Task: estimate the DFT-PBE result for monoclinic chromium manganese phosphide Cr$_{3}$Mn$_{3}$P$_{2}$ in C2, No. 5.
Answer: magnetization M 0.00 μB per atom